When a neutral Nb monovacancy in ZrNbGa$_6$ (space group P4/mmm, no. 123) is calculated with r2SCAN with the RPA's correction, the Nb vacancy formation energy with RPA correction is 2.20 eV.